First-principles data

tetragonal NiCoBaAs2 (100) (I-4m2, #119), 6.1 Å thin film / PBE / DOS near EF (about ±0.2 eV): 0.546 states/eV per atom / largest single-site spin moment (m_max): 0.005 μ_B
rutile hafnium oxide / r2SCAN / computed smallest valence-to-conduction band gap at the same k-point: 4.546 eV; vs observed: HfO2 (phase not stated): smallest direct gap 5.9 eV
triclinic Al2InSb3 (P1, #1), neutral vacancy on the In sublattice (V_In) (site 1 of 2), 24-atom host supercell / LDA / computed largest energy gap near the Fermi level: 0.441 eV / computed energy gap between occupied and unoccupied states: 0.000 eV
orthorhombic MoHfC (Pnma, #62), neutral vacancy on the Mo sublattice (V_Mo), 24-atom host supercell / vdW-DF2 / DOS near EF (about ±0.4 eV): 0.595 states/eV per atom
tetragonal ZrCu2MgC2 (P4/mmm, #123), substitutional N on the C site (N_C), N doping level: 25% / LDA / DOS near EF (about ±0.4 eV): 0.385 states/eV per atom
LiCu3 (Fmmm), neutral Cu vacancy (site 1 of 2), under -0.5% of biaxial strain in the (110) plane, 32-atom cell / PBE / DOS near EF (about ±0.4 eV): 0.323 states/eV per atom
CuAu-I ordered In0.5Ga0.5As, neutral vacancy on the In sublattice (V_In), 32-atom host supercell / r2SCAN / average nearest-neighbor outward relaxation at the defect site: -0.282 Å / largest atomic shift in the host crystal: 0.329 Å
manganese antimonide, (11-20) slab, ≈8 Å thick, Mn → Pt substitution at the outermost Mn sites / PBEsol / mean distance to the closest neighbouring atom: 2.647 Å / thickness between the outermost atoms: 6.345 Å / distance from a substituted site to the nearest host atom in the film: 2.627 Å
LiSr2Ge3 (Pnnm), neutral Sr vacancy (11-fold site), 48-atom cell / PBEsol / DOS near EF (about ±0.4 eV): 0.273 states/eV per atom
α-sodium azide / HSE06@PBE / computed Eg: 5.19 eV
trigonal sodium disulfide (P31m, #157), neutral Na self-interstitial (Na_i), 36-atom host supercell / PBE (remark: doubtful) / total spin moment per cell: 0.000 μ_B / largest single-site spin moment (m_max): 0.000 μ_B
PtPdSi (I-4m2), Ag substituting for Pt, 1 in 8 / PBEsol / DOS near EF (about ±0.4 eV): 0.433 states/eV per atom
Ba3SrS6 (Imm2) / r2SCAN / calculated density: 4.101 g/cc / mean distance to the closest neighbouring atom: 2.676 Å / lattice parameter a: 5.921 Å / unit-cell parameter b: 5.929 Å / unit cell dimension c: 15.96 Å / mean nearest-neighbour (NN) distance of barium for a coordination number of 5: 3.163 Å
zinc-blende cadmium selenide (110), 10.8 Å thin film / PBEsol / ionization energy: 5.67 eV; vs observed: CdSe (wurtzite, P63mc): ionisation energy 6.62 eV ((110) face, photothreshold)
orthorhombic CuAg2Co (Ama2, #40) / SevenNet-l3i5 (machine-learned potential) (remark: without LO-TO splitting) / highest-frequency Γ mode without LO–TO splitting: 213 cm⁻¹
trigonal Al3P2As (P3m1, #156), substitutional Ga on the Al site (Ga_Al) (next to 4 P), 1 out of 12 / HSE06 / computed largest energy gap near the Fermi level: 2.081 eV / computed energy gap between occupied and unoccupied states: 2.081 eV
tetragonal CaBGeP (100) (P4/nmm, #129), 10.0 Å thin film / MS2 (remark: doubtful) / DOS near EF (about ±0.2 eV): 0.223 states/eV per atom
In3Ga2As5 (Cm), neutral Ga-on-In antisite (site 2 of 3), 30-atom cell, from the pure elements / SevenNet-0 (machine-learned potential) / formation energy: -0.23 eV
monoclinic ScYSi2O7 (C2, #5), neutral Si self-interstitial (Si_i), 33-atom supercell, referenced to the pure elements / WC (remark: doubtful: it includes the strain energy of another functional's geometry) / formation energy: 4.68 eV
NaLiTaNbO6 (R3), K substituting for Na, 1 in 4 / PBE / lattice parameter a: 5.447 Å / unit cell dimension c: 13.97 Å / ⟨d⟩ from the doped site to its 6 NNs: 2.627 Å / relative change in volume per atom: 2.381 %
L12 PdFe3 (Pm-3m, #221) / PBE / total magnetic moment per atom: 2.13 μB/atom
monoclinic PbBaGe2 (C2/m, #12) / PET-OMAD-S (machine-learned potential) / Debye characteristic temperature from elastic data: 160.2 K
Mo4S5Se3 (P3m1), Bi substituting for Mo (site 1 of 4), 1 in 12 / PBE+D3(BJ) (remark: doubtful) / total spin moment per cell: 0.491 μ_B / largest single-site spin moment (m_max): 0.179 μ_B
fcc titanium (111), 14.2 Å thin film / PBE / mean distance to the closest neighbouring atom: 2.819 Å / z_max − z_min of the slab's atomic positions: 11.62 Å / shortest interatomic distance: 2.780 Å